DFT results

hexagonal Na₃Bi (space group No. 194), (101̄0) surface, d_slab = 4.7 Å | DFT (PBEsol) | IP: 2.76 eV
chalcopyrite MgSiN2 (space group I-42d), (110) surface, 9.8 Å film | SCAN | IP: 5.54 eV